Calculated properties

| Formula | Case | Theory | Remark | Result |
|---|---|---|---|---|
| Ga₂O₃ with an amorphous structure | Ga atom (with a share of the trapped electrons; neighbours O at 1.84, 1.88 and 1.95 Å; nearest metal Ga at 2.42 Å; 2.97 Å from the defect) at interstitial H (charge -1; as a hydroxyl; nearest metals Ga at 2.4 Å, Ga at 2.5 Å, Ga at 2.8 Å, Ga at 3.0 Å and Ga at 3.0 Å) | LAK ΔSCF on r2SCAN geometries | not checked against measurements; a learned potential made the glass; metals trap two of the electrons; includes a lasting rearrangement of the glass; without the cell's charged background, about 0.2 eV higher per unit of positive charge | Ga 2p XPS binding energy shift vs. the mean over Ga atoms in the defect-free film -0.07 eV |
| α-cristobalite SiO₂(101) surface with 4.9 single silanol groups/nm² | reaction La-O-H* + InMe3 → La-O-InMe2* + CH4 (next cycle's ligand exchange; following O-H* + LaCp3 → O-La(C5H5)2* + CpH and then O-La(C5H5)2* + H2O → O-La(C5H5)(OH)* + CpH and then O-La(C5H5)(OH)* + H2O → O-La(OH)2* + CpH; the grafted La is bonded to two O and two OH of the surface), 1.63 nm² cell | HSE06-D3(BJ)//r2SCAN+rVV10 | not checked against measurements; the reference surface relaxed to a lower form; the starting fragment isn't quite the equation's | initial-state adsorption energy ΔE_ads (negative if energetically favourable) -1.15 eV; E(separated products) − E(separated reactants) -1.76 eV; energy of the adsorbed products relative to the separated reactants, prior to desorption -1.87 eV; energy required to desorb the gaseous product 0.11 eV |
| amorphous In2O3 | O atom (neighbours In at 2.06 Å (which has 5 O), In at 2.17 Å (6 O), In at 2.20 Å (4 O); 2.69 Å from the defect) at an O vacancy with one H 2.8 Å away (charge -1; as H on metal; the missing O was bonded to 4 In; the metals nearest to the vacant site are In at 1.8 Å, In at 2.1 Å, In at 2.1 Å, In at 2.6 Å and In at 3.7 Å) | LAK ΔSCF on r2SCAN geometries | not checked against measurements; a learned potential made the glass; it may ionize in a larger cell; metals trap two of the electrons, and in HSE06 such forms are almost never as stable as charge +1; without the cell's charged background, about 0.2 eV higher per unit of positive charge | O 1s XPS binding energy shift vs. the mean over O atoms in the defect-free film -0.51 eV |
| slab model of the antipolar orthorhombic Pbca Hf₀.₅Zr₀.₅O₂ (211) surface (free-standing, 5 cation layers) | indexed on a 10.0 × 5.2 × 5.1 Å cell, Hf and Zr in alternate planes, at -3% biaxial strain, bare | r2SCAN+rVV10 | this method missed its lab check | expansion (+) or contraction (−) of the 1–2 cation layer spacing relative to bulk (numbering starts at the face with the higher vacuum level) 0.7 %; expansion (+) or contraction (−) of the 2–3 cation layer spacing relative to bulk (numbering starts at the face with the higher vacuum level) 0.2 %; expansion (+) or contraction (−) of the 3–4 cation layer spacing relative to bulk (numbering starts at the face with the higher vacuum level) 0.4 %; expansion (+) or contraction (−) of the 4–5 cation layer spacing relative to bulk (numbering starts at the face with the higher vacuum level) 2.2 % |